DFT results

[rev-vdW-DF2] SF6/C54-TiSi2(001) adsorption system with a bare substrate, coverage 0.64 per nm², reacted: split into SF3 (on Si) and 3 × F (on Ti), 3 S-F bonds opened (remark: the thin slab distorts; the surface is metastable, as it has a lower form): shortest bond from adsorbate F to surface Ti = 1.80 angstrom
[r2SCAN+rVV10] SiMe3F adsorbed on bare TiN(100), adsorbed as the whole molecule, 0.86 per square nanometre: shortest bond from adsorbate F to surface Ti = 2.28 angstrom, maximum change in Si–F bond length upon adsorption = 0.028 angstrom
[rev-vdW-DF2] HF adsorbed on bare Ti(0001), coverage 0.84 per nm², reacted: split into F (on Ti) and H (on Ti), 1 F-H bond opened (remark: the program warned about an electronic state): shortest bond from adsorbate F to surface Ti = 2.08 angstrom
[r2SCAN+rVV10] CF4 adsorbed on chlorinated rutile TiO2(110), with 2.6 terminal Cl and 2.6 bridging Cl per nm², coverage 0.87 per nm², intact: shortest bond from adsorbate F to surface Ti = 2.51 angstrom, maximum change in C–F bond length upon adsorption = 0.029 angstrom